First-principles data

Formula; Symmetry; Method; Resistivity–mean free path product along the worst axis [×10⁻¹⁶ Ω m²]
BaCu8Zn4; I4/mmm; r2SCAN meta-GGA; 12.0
Ag5TeO6; C2/m; r2SCAN meta-GGA; 443
TiRuRhZn; P4mm; r2SCAN meta-GGA; 12.3
UIrSi; Pnma; r2SCAN meta-GGA; 114